Simulation summary

When the (001) facet of monoclinic PbCdOCl₂ (P2₁/c) (8.9 Å thick film) is calculated with DFT (LDA), the E_vac − E_CBM is 4.55 eV.
When tetragonal GaAl₂N₃ (I4̄m2) is calculated with DFT-HSE06, the average volume per atom is 10.7 A^3/atom.
We ran DFT-r2SCAN on the (110) facet of orthorhombic NaO (Cmce) (4.3 Å thick film) and found that its E_vac − E_CBM is 0.93 eV.
We ran DFT-PBEsol on the (100) facet of monoclinic Zn₂Sn₂GeO₈ (C2/m) (15.6 Å thick film) and found that its E_vac − E_CBM is 5.55 eV.
When neutral titanium on the platinum site (Ti_Pt) in hexagonal Ti₂PtNiAl₂ (P6̄m2) (36-atom cell, chemical potentials of the pure elements) is calculated with TM (remark: doubtful: it includes the strain energy of another functional's geometry), the E_form is 2.02 eV.
When silicon-site indium (In_Si) (site 2 of 2) in monoclinic Hf₃Si₃N₈ (C2) (substituted fraction x = 1/6) is calculated with MACE-MPA-0 (machine-learned potential), the substitutional energy is 1.52 eV.
When a neutral In vacancy in MgRh2In (P4/mmm) (32-atom cell, from the pure elements) is calculated with PET-OMAD-S (machine-learned potential), the E_form is 3.94 eV.
When monoclinic K₂YSbSe₄ (P2/m) is calculated with DFT-r2SCAN (remark: doubtful: the cell's symmetry or starting geometry may have kept it from a lower structure), the calculated largest energy gap near the Fermi level is 1.682 eV and the calculated electronic gap between occupied and empty levels is 1.682 eV.